orthorhombic Ga2BP3 [Imm2], on the lattice of Al2BP3; hybrid DFT (HSE06); calculated direct gap Eg,dir: 1.916 eV